First-principles data

The ligand transfer O* + SOF2 → O-SOF* + F*, which hands F to a top Mg atom (originally bonded to 5 O) on bare MgO(100) surface (periodic surface cell, 1.41 nm² in area) was studied in RPBE//r2SCAN+rVV10 (remark: not checked against measurements), where its adsorption energy before reaction (negative if bound) equals -0.74 eV and its reaction energy (from the separated reactants to the product, at the best site found) equals -0.26 eV.
Within RPBE on rescaled rev-vdW-DF2 geometries, Zr in place of one Pt atom in the top plane of the Pt(111) surface (remark: the same calculation in rev-vdW-DF2 missed its lab check on pure metals) is found to have a substitution energy (Zr taken from solid Zr, Pt returned to solid Pt) of -3.66 eV and a segregation energy (from the like site 4.6 Å deep, negative if this site is favored) of 0.62 eV.
layered hexagonal (held flat) GaN with Lu on 33.3% of the cation sites (clamped to the wurtzite phase's (0001) plane at +1% biaxial strain, one quasi-random Ga32Lu16N48 cell) was studied in HSE06 on r2SCAN+rVV10 geometries (remark: this method missed its lab check), where its theoretical band gap (counting any defect levels) equals 2.58 eV.
Within rev-vdW-DF2, the reaction AlH(N(CH3)2)2* → Al(N(CH3)2)2* + H* on Al-terminated D023-ZrAl3(110) (remark: this method missed its lab check) is found to have an activation barrier from the adsorbed reactant of 0.38 eV and an energy of the transition state relative to the gas-phase reactant of -2.66 eV.
Al(CH$_{3}$)$_{3}$ adsorbed on the Al-terminated Al$_{3}$Ti(110) surface pre-covered by 15.0 F nm⁻² (slab area 1.4 × 10⁻¹⁴ cm² per cell) was studied in optB88-vdW//rev-vdW-DF2 (remark: the same calculation in rev-vdW-DF2 missed its lab check on clean surfaces; the surface itself rearranges; the layer has a lower arrangement that the search missed; may include a further rebuilding of the surface), where its adsorption energy (negative if bound) equals -0.87 eV.
Within binary-encounter-Bethe (BEB) theory on G0W0 levels//ωB97X-D3(BJ), gaseous SnMe(CF3) (name: methyl(trifluoromethyl)tin) (remark: this method missed its lab check) is found to have a peak total electron-impact ionization cross section of 12.1 Å².
O$_{3}$ on clean 4H-SiC(11-20) (coverage 0.93 per nm², reacted: split into 3 × O (on Si), 2 O-O bonds opened) was studied in RPBE-D3//r2SCAN+rVV10 (remark: the same calculation in r2SCAN+rVV10 missed its lab check; other products may be lower), where its reactive adsorption energy from the gas (negative if exothermic) equals -9.07 eV.
Within r2SCAN with semicore states, an O atom (bonded to 1 Ga and 2 Zn at 1.82 to 1.98 Å) in amorphous Ga-Zn-O with Ga:Zn = 2:1 (quenched sample no. 3, free of defects) (remark: such values missed their lab check; a learned potential made the glass) is found to have a quadrupole coupling C_Q of ¹⁷O of 4.81 MHz.
Within r2SCAN, an Ca atom dissolved interstitially in amorphous La$_{2}$O$_{3}$ (charge state +2, averaged over cells) (remark: a learned potential made the glass) is found to have a Bader charge of Ca (at the start of migration) of 1.53 e, a net spin moment (at the start of migration) of 0.0 μB, a distance from Ca to its nearest atom (at the start of migration) of 2.23 Å and a strain energy of the glass (at the start of migration) of 1.09 eV.
Within r2SCAN, an In atom (neighbours O at 2.07, 2.09, 2.09 and 2.12 Å; nearest metal In at 3.21 Å; 2.21 Å from the defect) at an O vacancy (charge +2; the missing O was bonded to 3 In; nearest metals In at 2.2 Å, In at 2.4 Å, In at 2.7 Å, Zn at 2.9 Å and In at 3.4 Å) in amorphous In-Zn-O with In:Zn = 5:1 (remark: such values missed their lab check, which had only other elements; a learned potential made the glass) is found to have a quadrupole coupling C_Q of ¹¹⁵In of 367 MHz and a field-gradient asymmetry η of 0.40.
an O vacancy with added 2 H near the interface of La-doped HfO2/SiO2 on Si(001) (0.2 Å into a-HfO$_{2}$ from interface 2 (first SiO$_{2}$-HfO$_{2}$ interface)) was studied in HSE06 (remark: one site in one model; this method missed its lab check), where its isotropic Hf-177 hyperfine coupling of the atom with the most spin (charge state +1) equals 94.5 MHz.
Within r2SCAN+rVV10, B1 MgO in which 1 Mg atoms are replaced by Li and 1 O atoms by F, in 16 formula units (zero-stress geometry in I4mm, lowest-energy atomic arrangement found, axes chosen so that a$_{pc}$ ≤ b$_{pc}$ ≤ c$_{pc}$) (remark: this method missed its lab check) is found to have a soft-mode frequency along a of 422 cm-1, a soft-mode frequency along b of 385 cm-1, a soft-mode frequency along c of 385 cm-1, a soft-mode share of the ionic permittivity along a of 0.44, a soft-mode share of the ionic permittivity along b of 0.12 and a soft-mode share of the ionic permittivity along c of 0.12.
The etch step (*Si)2(*SiI)SiI + HF(g) → (*Si)2(*SiI)SiF + HI(g) (HF replacing I) on I-terminated Si(100)-(2×1) (one I per dimer atom) (simulation box with 1.18 nm² in-plane area) was studied in HSE06-D3(BJ)//r2SCAN+rVV10 with a CCSD(T) cluster correction (remark: not checked against measurements; includes the strain of a crowded layer), where its adsorption energy before reaction (negative if bound) equals -0.18 eV, its reaction energy (from the separated reactants to the separated products) equals -0.15 eV, its reaction energy (from the separated reactants to the adsorbed products, before desorption) equals -0.51 eV and its desorption energy of the gaseous product equals 0.36 eV.
layered hexagonal (held flat) GaN with Be on 16.7% of the cation sites and Zr on 16.7% of the cation sites (stress-free, one quasi-random Ga32Be8Zr8N48 cell) was studied in PBEsol (remark: the same calculation in HSE06 missed its lab check), where its theoretical band gap (counting any defect levels) equals 1.16 eV.
Within r2SCAN, In on Ga's site next to a vacancy of Ga in wurtzite GaN (space group P63mc) (net spin 1 μB at charge -2 and 0 μB at charge -3) (remark: such values missed their lab check) is found to have a relaxation energy (charge -2, from the geometry of charge -3) of 0.31 eV, a Huang Rhys factor (charge -2, from the geometry of charge -3) of 7.0, an effective phonon energy (charge -2, along the -2/-3 configuration coordinate) of 31 meV, a relaxation energy (charge -3, from the geometry of charge -2) of 0.47 eV, a Huang Rhys factor (charge -3, from the geometry of charge -2) of 10 and an effective phonon energy (charge -3, along the -2/-3 configuration coordinate) of 37 meV.
the surface reaction cyclo[CH(SiI$_{2}$)CHCHCHCH]* → (C5H5)* + SiI$_{2}$* over the Co/Si-terminated (110) plane of CoSi$_{2}$ was studied in harmonic transition-state theory on r2SCAN+rVV10//rev-vdW-DF2 (remark: the same calculation in rev-vdW-DF2 missed its lab check on barriers; further bonds break past the saddle), where its log10 of the forward rate constant in s⁻¹ (200 °C) equals 5.2, its log10 of the forward rate constant in s⁻¹ (300 °C) equals 6.6 and its log10 of the forward rate constant in s⁻¹ (400 °C) equals 7.5.